First-principles data

| crystal | space group | system | functional | remark | result |
|---|---|---|---|---|---|
| Zr4Al3 | P6/mmm, #191 | C at a vacancy of Al near Al on Zr's site, in place of one Zr atom on the 2d site | RPBE | not checked against measurements | formation energy above that of the most favorable C site, at the Zr-rich extreme where the formation energy of a native defect falls to zero 3.15 eV; formation energy above that of the most favorable C site, at the Al-rich extreme where the formation energy of a native defect falls to zero 1.96 eV; defect formation energy relative to the lowest-energy C site, with chemical potentials halfway between their extremes 2.55 eV |
| monoclinic HfO2 | - | Mg(Hf)–Vac(O) complex, on O bonded to 3 Hf at 2.08 Å on average, magnetization 1 μB per cell at charge +1 and 0 μB per cell at charge 0 | HSE06 | one charge is never the lowest (negative U); the host also self-traps holes; such energies were too low in their lab check | Franck-Condon photoionization energy for hole release from charge +1 2.27 eV |